Computed values

compound & case & method & remark & result \\
\hline
an adlayer of atomic C on Ni-terminated δ-Ni2Si(100) (axes b < a < c) & 1.05 nm² cell & optB88-vdW//rev-vdW-DF2 & not checked against measurements & mean formation energy per adsorbate (1.0 per nm², against CH4(g) and H2(g)) 2.58 eV \\
CH₂CH₂CCCHCHC adsorbate on Ir(211) & - & r2SCAN+rVV10//rev-vdW-DF2 & the same calculation in rev-vdW-DF2 missed its lab check & formation energy (against CH4(g) and H2(g)) 6.17 eV \\
anatase (TiO₂) & interstitial Li (Liᵢ) diffusion, path: the lowest for long-range travel, charge +1 & DFT-r2SCAN & not checked against measurements & migration barrier at a hydrostatic volume change of -1.5% 0.578 eV; migration barrier at a hydrostatic volume change of +1.5% 0.553 eV; migration barrier at -2% biaxial strain in the (001) plane 0.500 eV; migration barrier at +2% biaxial strain in the (001) plane 0.603 eV; migration barrier at -1% strain under uniaxial stress along [100] in the most favourable orientation 0.507 eV; migration barrier at +1% strain under uniaxial stress along [100] in the most favourable orientation 0.531 eV \\
perovskite-type SrTiO₃ in which calcium replaces 4 of the strontium atoms in 8 formula units & one quasi-random cell, (001) film at +2% biaxial strain, space group Pm & DFT (LDA) & not checked against measurements; the perovskite cell's tilts and polarity may come from its cation order; for one orientation of the dopants & strain energy relative to the stress-free cell 29.9 meV per formula unit \\
the gas-phase reaction MoCl4 + SiH4 → MoHCl3 + SiH3Cl & - & CCSD(T)//PBE0-D3(BJ) & not checked against measurements & reaction enthalpy at 298 K 15.1 kJ/mol \\
amorphous Ta₅₀C₂₅N₂₅ with one added Ta atom & relaxed from the largest voids, mean over sites & DFT-r2SCAN & this method missed its lab check; a learned potential made the glass; a lower path may be missing; the glass settled further at some sites; other atoms move most in some hops; single hops understate the barrier to diffusion & barrier of the easiest single hop 2.64 eV; solution energy at the easiest hop's saddle (against bulk Ta) 2.42 eV \\
atomic H adsorbed on clean Si(100)-p(2×2) with buckled dimers & coverage 0.85 per nm² & rev-vdW-DF2//r2SCAN+rVV10 & the same calculation in r2SCAN+rVV10 missed its lab check & adsorption energy (negative if bound) -3.15 eV; adsorption energy (against half a free H2 molecule) -0.72 eV \\
gas-phase reaction e + WHCl → WH + Cl⁺ + 2e & - & r2SCAN-D4//ωB97X-D3(BJ) & not checked against measurements & thermochemical threshold energy at 0 K 17.43 eV \\
Si₀.₇₅Ge₀.₂₅(001)/SiO₂ interface with Si₀.₇₅Ge₀.₂₅ pseudomorphically strained to Si & Si dangling bond (backed by two Si and one Ge, a model of the Pb1 centre) near the interface, 1.0 Å into the Si0.75Ge0.25 from interface 1, total charge 0, reaction: Si-H + H′2 → Si-H′ + HH′ & DFT-r2SCAN & one path at one site in one model; the same calculation in HSE06 missed its lab check & forward barrier 2.53 eV; reverse barrier 2.68 eV; reaction energy (final less initial state) -0.15 eV \\
unimolecular gas-phase decomposition of SbO(OH) to SbO + OH & - & PBE0-D3(BJ)//ωB97X-D3(BJ) & not checked against measurements & bond dissociation energy at 0 K 3.59 eV \\
amorphous InGaZnO4 (cooled at 3 K/ps) & Ga atom (with a share of the trapped electrons; neighbours O at 1.82, 1.84 and 1.86 Å; nearest metal Ga at 2.37 Å; 1.73 Å from the defect) at an O vacancy (charge 0; the missing O was bonded to 3 Ga; nearest metals Ga at 1.7 Å, Ga at 1.9 Å, Ga at 2.4 Å, Ga at 2.8 Å and Zn at 3.3 Å) & HSE06 on r2SCAN geometries & such values missed their lab check; a learned potential made the glass & quadrupole coupling C_Q of ⁷¹Ga 13.5 MHz; field-gradient asymmetry η 0.66 \\
Ge–O bond cleavage in GeF₃-OGe(OH)₃ (a cluster model of GeO₂) by HF₂⁻ in aqueous solution & 3 further explicit waters, etchant at 1 mol/L, associative path & LC-ωPBE-D3(BJ)/SMD//B3LYP-D4 & this method missed its lab check & Gibbs energy barrier at 25 °C (largest rise from the reactants or any minimum reached first, even off the path) 46.1 kJ/mol; log10 of the Eyring rate per bond in s⁻¹ (25 °C, 1 mol/L of etchant) 4.7 \\